Simulation summary

Crystal & Space group & Method & Bulk modulus B [GPa] \\
\hline
HgNPSi & P3m1, no. 156 & PET-OMat-S (machine-learned potential) & 87 \\
Al$_7$Cd & P4/mmm, no. 123 & GGA-PBEsol & 75 \\
Ca$_2$LaPSi & P4mm, no. 99 & SevenNet-0 (machine-learned potential) & 35 \\
AgSe$_3$ & P4/mmm, no. 123 & PBE+D4 & 63 \\